Calculated properties

clean Ru(0001) surface, reaction Ru(tmm)(CO)3 → Ru(tmm)(CO)2* + CO* (Ru(tmm)(CO)3 = tricarbonyl(trimethylenemethane)ruthenium) at a full inhibitor layer of bis(dimethylamino)dimethylsilane (bound by SiMe2(NMe2)2 → SiC6H17N2* + ½ H2; 1.9 per nm²), lateral cell area: 1.57 nm² / optB88-vdW//r²SCAN+rVV10 (remark: not checked against measurements; the inhibitors move aside, over an unknown barrier; the top may be a constrained point on the way into the layer) / ΔE‡ relative to the separated reactants: 0.78 eV / ΔE‡ shift of the TS level by the inhibitor (inhibited − uninhibited, best site on each): 3.93 eV
amorphous SiO2 surface bearing 4.1 OH groups per nm², reaction O-H* + RuO4 → O-RuO3(OH)* at a full inhibitor layer of benzotriazole (bound by benzotriazole + OH* → C6H4N3* + H2O; 2.1 per nm²), less one molecule per cell,, lateral cell area: 1.45 nm² / rev-vdW-DF2//r²SCAN+rVV10 (remark: not checked against measurements; one patch of a glass that a learned potential made; the reference layer relaxed to a lower form; the slab has a lower form) / ΔE‡ relative to the separated reactants: 0.86 eV / activation barrier from the adsorbed state: 1.25 eV / ΔE‡ shift of the TS level by the inhibitor (inhibited − uninhibited, best site on each): 0.15 eV / reaction energy from the separated reactants to the adsorbed products: 0.68 eV
amorphous Si3N4 with surface densities of 4.3 NH2 and 4.3 NH per nm², reaction [C2H3O2]* + HfCp(OMe)3 → OMe* + [C2H3O2]Hf(C5H5)(OMe)2 (HfCp(OMe)3 = (cyclopentadienyl)trimethoxohafnium) at a full inhibitor layer of acetic acid (bound by AcOH + NH2* → C2H3O2* + NH3; 4.3 per nm²), less one molecule per cell,, lateral cell area: 1.16 nm² / rev-vdW-DF2//r²SCAN+rVV10 (remark: not checked against measurements; its edge-sharing tetrahedra may be unusually reactive; one patch of a glass that a learned potential made; the slab has a lower form) / ΔE‡ relative to the separated reactants: 0.83 eV / activation barrier from the adsorbed state: 1.68 eV / reaction energy from the separated reactants to the adsorbed products: -0.88 eV / reaction energy including product desorption, relative to the separated reactants: -0.27 eV
amorphous Al2O3 with 7.2 OH per nm², reaction [C6H13S]* + Mo(CO)6 → [C6H13S]Mo(CO)5* + CO at a full inhibitor layer of hexanethiol (bound by HexSH + OH* → C6H13S* + H2O; 4.5 per nm²), less one molecule per cell,, 1.11 nm² cell / optB88-vdW//r²SCAN+rVV10 (remark: not checked against measurements; one patch of a glass that a learned potential made; the slab has a lower form) / ΔE‡ relative to the separated reactants: 1.62 eV / activation barrier from the adsorbed state: 2.35 eV / reaction energy from the separated reactants to the adsorbed products: 0.81 eV / reaction energy including product desorption, relative to the separated reactants: 0.81 eV
amorphous HfO2 surface bearing 6.7 OH groups per nm², reaction [C6H5N]H* + Hf(NEtMe)4 → [C6H5N]Hf(NEtMe)3* + HNEtMe (Hf(NEtMe)4 = tetrakis(ethylmethylamido)hafnium) at a full inhibitor layer of aniline (bound by aniline + OH* → C6H6N* + H2O; 4.2 per nm²), lateral cell area: 1.19 nm² / optB88-vdW//r²SCAN+rVV10 (remark: not checked against measurements; a higher saddle may lie on the way; an unconfirmed saddle; one patch of a glass that a learned potential made) / ΔE‡ relative to the separated reactants: 1.24 eV
clean W(110) surface, reaction CH3O3S* + H2O → MeSO3H + OH* at a full inhibitor layer of methanesulfonic acid (bound by MeSO3H → CH3SO3* + ½ H2; 6.1 per nm²), lateral cell area: 1.48 nm² / rev-vdW-DF2//r²SCAN+rVV10 (remark: r2SCAN+rVV10 missed its lab check on layers' densities and losses; a higher saddle may lie on the way; a lower path may exist; the top comes before the co-reactant splits) / ΔE‡ relative to the separated reactants: 0.67 eV